Within r2SCAN, an O atom (neighbours Ga at 1.91 Å (which has 4 O), Zn at 2.04 Å (4 O), In at 2.19 Å (6 O), In at 2.34 Å (4 O); 2.81 Å from the defect) at an O vacancy (charge +1; the missing O was bonded to 1 In, 1 Ga and 2 Zn; nearest metals In at 1.9 Å, Zn at 2.3 Å, Zn at 2.4 Å, Ga at 2.7 Å and Zn at 3.6 Å) in a-InGaZnO4 at a low density of 5.24 g/cm³ (remark: a learned potential made the glass; this form is never the stable one in HSE06) is found to have a s-projected atomic spin population (PAW sphere) of 0.011 electrons and a spin-up minus spin-down p occupancy of the atom's PAW sphere of 0.044 electrons. Within r2SCAN, a Ga atom (neighbours O at 1.84, 1.86, 1.86, 1.94 and 2.10 Å; nearest metal Ga at 2.87 Å; 4.7 Å from the defect) at an O vacancy holding one H (charge 0; as H on metal; the missing O was bonded to 3 Ga; nearest metals Ga at 1.4 Å, Ga at 1.8 Å, Ga at 2.6 Å, Ga at 3.4 Å and Ga at 3.5 Å) in Ga2O3 in the amorphous phase (remark: a learned potential made the glass; this form is never the stable one in HSE06) is found to have a s-projected atomic spin population (PAW sphere) of 0.003 electrons, a spin-up minus spin-down p occupancy of the atom's PAW sphere of 0.004 electrons and a n_d↑ − n_d↓ in the atom's PAW sphere of 0.001 electrons. An O atom (neighbours Ga at 1.82 Å (which has 4 O), Zn at 1.89 Å (4 O), In at 2.04 Å (3 O); 3.11 Å from the defect) at an O vacancy (charge +1; the missing O was bonded to 1 In, 1 Ga and 1 Zn; nearest metals In at 1.9 Å, Zn at 2.0 Å, Ga at 2.6 Å, Ga at 3.7 Å and Ga at 3.9 Å) in amorphous 1:2:1 indium-gallium-zinc oxide was studied in r2SCAN (remark: a learned potential made the glass; this form is never the stable one in HSE06), where its s-projected atomic spin population (PAW sphere) equals 0.005 electrons and its spin-up minus spin-down p occupancy of the atom's PAW sphere equals 0.055 electrons. A Ga atom (neighbours O at 1.81, 1.85, 1.85 and 1.87 Å; nearest metal Ga at 3.03 Å; 4.96 Å from the defect) at an O vacancy holding one H (charge 0; as H on metal; the missing O was bonded to 1 In and 3 Ga; nearest metals Ga at 1.9 Å, Ga at 2.1 Å, In at 2.3 Å, Ga at 2.3 Å and In at 3.5 Å) in non-crystalline In-Ga oxide of metal composition In:Ga = 1:5 was studied in HSE06 on r2SCAN geometries (remark: a learned potential made the glass; it may ionize in a larger cell; this form is never the stable one in HSE06), where its s-projected atomic spin population (PAW sphere) equals 0.006 electrons, its spin-up minus spin-down p occupancy of the atom's PAW sphere equals 0.006 electrons and its n_d↑ − n_d↓ in the atom's PAW sphere equals 0.001 electrons. Within HSE06 on r2SCAN geometries, an In atom (neighbours O at 2.09, 2.13, 2.15, 2.18 and 2.19 Å; nearest metal In at 3.24 Å; 2.34 Å from the defect) at an O vacancy (charge +1; the missing O was bonded to 3 In; nearest metals In at 2.1 Å, In at 2.2 Å, In at 2.3 Å, Ga at 3.0 Å and Ga at 3.4 Å) in amorphous In-Ga-Zn oxide (In:Ga:Zn = 3:2:1) (remark: a learned potential made the glass; it may ionize in a larger cell; this form is never the stable one in HSE06) is found to have a s-projected atomic spin population (PAW sphere) of 0.006 electrons, a spin-up minus spin-down p occupancy of the atom's PAW sphere of 0.005 electrons and a n_d↑ − n_d↓ in the atom's PAW sphere of 0.003 electrons. Within LAK on r2SCAN geometries, an O atom (neighbours Ga at 1.83 Å (which has 4 O), Ga at 1.90 Å (4 O), Zn at 1.92 Å (3 O); 2.69 Å from the defect) at an O vacancy holding two H (charge +1; as two H on metals; the missing O was bonded to 1 Ga and 2 Zn; nearest metals Ga at 1.9 Å, Zn at 2.0 Å, Zn at 2.2 Å, Zn at 3.2 Å and Ga at 3.3 Å) in amorphous 1:1:2 indium-gallium-zinc oxide (remark: a learned potential made the glass; the structure isn't a minimum in HSE06; this form is never the stable one in HSE06) is found to have a s-projected atomic spin population (PAW sphere) of 0.001 electrons and a spin-up minus spin-down p occupancy of the atom's PAW sphere of 0.061 electrons. A Zn atom (neighbours O at 1.98, 2.00, 2.03 and 2.10 Å; nearest metal Ga at 3.19 Å; 2.49 Å from the defect) at interstitial H (charge 0; as H on metal; nearest metals Zn at 1.7 Å, In at 2.3 Å, Zn at 2.5 Å, Ga at 2.6 Å and Ga at 3.2 Å) in amorphous 1:3:6 indium-gallium-zinc oxide was studied in LAK on r2SCAN geometries (remark: a learned potential made the glass; the structure isn't a minimum in HSE06; this form is never the stable one in HSE06), where its s-projected atomic spin population (PAW sphere) equals -0.002 electrons, its spin-up minus spin-down p occupancy of the atom's PAW sphere equals -0.002 electrons and its n_d↑ − n_d↓ in the atom's PAW sphere equals 0.001 electrons. A Ga atom (neighbours O at 1.86, 1.86 and 1.89 Å; nearest metal Ga at 3.08 Å; 1.73 Å from the defect) with the most spin in its sphere at an O vacancy (charge +1; the missing O was bonded to 1 In, 1 Ga and 1 Zn; nearest metals Ga at 1.7 Å, Zn at 2.0 Å, In at 2.5 Å, Ga at 3.1 Å and In at 3.5 Å) in amorphous 1:3:2 indium-gallium-zinc oxide was studied in r2SCAN (remark: a learned potential made the glass; this form is never the stable one in HSE06), where its s-projected atomic spin population (PAW sphere) equals 0.079 electrons, its spin-up minus spin-down p occupancy of the atom's PAW sphere equals 0.087 electrons and its n_d↑ − n_d↓ in the atom's PAW sphere equals 0.013 electrons. An In atom (neighbours O at 2.10, 2.11, 2.16, 2.18 and 2.22 Å; nearest metal Ga at 3.14 Å; 2.83 Å from the defect) at interstitial H (charge 0; as H on metal; nearest metals Zn at 1.9 Å, Zn at 1.9 Å, In at 2.8 Å, In at 3.0 Å and Ga at 3.2 Å) in amorphous 2:3:1 indium-gallium-zinc oxide was studied in r2SCAN (remark: a learned potential made the glass; this form is never the stable one in HSE06), where its s-projected atomic spin population (PAW sphere) equals -0.001 electrons, its spin-up minus spin-down p occupancy of the atom's PAW sphere equals -0.001 electrons and its n_d↑ − n_d↓ in the atom's PAW sphere equals 0.001 electrons. An In atom (neighbours O at 2.08, 2.10, 2.11 and 2.13 Å; nearest metal Zn at 3.02 Å; 4.91 Å from the defect) at an O vacancy (charge +1; the missing O was bonded to 2 In and 2 Zn; nearest metals In at 1.9 Å, Zn at 2.2 Å, In at 2.3 Å, Zn at 2.6 Å and In at 3.4 Å) in amorphous 4:2:3 indium-gallium-zinc oxide was studied in r2SCAN (remark: a learned potential made the glass; this form is never the stable one in HSE06), where its s-projected atomic spin population (PAW sphere) equals 0.001 electrons, its spin-up minus spin-down p occupancy of the atom's PAW sphere equals 0.001 electrons and its n_d↑ − n_d↓ in the atom's PAW sphere equals 0.000 electrons. An In atom (neighbours O at 2.11, 2.15, 2.16 and 2.17 Å; nearest metal Zn at 3.00 Å; 1.97 Å from the defect) with the most spin in its sphere at an O vacancy (charge +1; the missing O was bonded to 2 In and 2 Zn; nearest metals In at 2.0 Å, Zn at 2.3 Å, Zn at 2.5 Å, In at 2.7 Å and Zn at 3.2 Å) in non-crystalline In-Zn oxide of metal composition In:Zn = 1:2 was studied in r2SCAN (remark: a learned potential made the glass; it may ionize in a larger cell; this form is never the stable one in HSE06), where its s-projected atomic spin population (PAW sphere) equals 0.062 electrons, its spin-up minus spin-down p occupancy of the atom's PAW sphere equals 0.057 electrons and its n_d↑ − n_d↓ in the atom's PAW sphere equals 0.013 electrons. An H atom (neighbours Ga at 1.63 Å (which has 3 O), In at 2.06 Å (5 O); nearest O at 2.64 and 2.65 Å) at an O vacancy holding one H (charge 0; as H on metal; the missing O was bonded to 2 In and 1 Ga; nearest metals Ga at 1.8 Å, In at 2.2 Å, In at 2.3 Å, Ga at 3.0 Å and Ga at 3.4 Å) in amorphous In-Ga oxide (In:Ga = 1:2) was studied in LAK on r2SCAN geometries (remark: a learned potential made the glass; this form is never the stable one in HSE06), where its s-projected atomic spin population (PAW sphere) equals 0.015 electrons.